formula & system & functional & remark & result \\
\hline
vitreous ZrSiO₄ & one Kr atom, static, min.-energy site, 1 cell, d(center–nearest atom) = 1.82 Å in pristine glass, min. contact d(Kr···O) = 2.80 Å & r²SCAN+rVV10 & a learned potential made the glass; bonds of the glass change & atoms-in-molecules (AIM) charge on krypton 0.01 e; maximum displacement d_max of any glass atom 1.69 Å; distortion energy of the glass matrix 0.48 eV; locked-in strain energy following removal of the guest species 0.24 eV \\
vitreous Nb₂O₅ & one Kr atom, static, min.-energy site, 1 cell, d(center–nearest atom) = 2.92 Å in pristine glass, min. contact d(Kr···O) = 3.17 Å & r²SCAN+rVV10 & a learned potential made the glass; bonds of the glass change & atoms-in-molecules (AIM) charge on krypton 0.02 e; maximum displacement d_max of any glass atom 0.48 Å; distortion energy of the glass matrix 0.04 eV \\